Calculated properties

PBEsol (partly with r2SCAN force constants) + T-matrix gives a W atom occupying an Al lattice site (W_{Al}) in wurtzite AlN (P63mc) (charge state +2, 1 unpaired electron) (remark: not checked against measurements; the defect's scattering is probably a little low; a charged defect's resonance can depend on the cell's size; leaves out scattering by the defect's spin or reorientation; from a small supercell, whose images affect the defect strongly; the force constants are rough; sensitive to a small gap between the defect's levels) a lowest phonon resonance frequency (sharp or broad resonance) in the scattering phase shifts of 2.4 THz.